Computed values

Si diffusion along the Σ11 (332)[1$\bar{1}$0] symmetric tilt grain boundary in fcc Al by RPBE (remark: the same calculation in r2SCAN missed its lab check) → migration barrier of the pair of substitutional Si and a vacancy on Al sites (along [1-10]) 0.50 eV, migration barrier of the pair of substitutional Si and a vacancy on Al sites (along [11-3]) 0.70 eV, migration barrier of the Si interstitial or interstitialcy (along [1-10]) 0.43 eV, migration barrier of the Si interstitial or interstitialcy (along [11-3]) 1.02 eV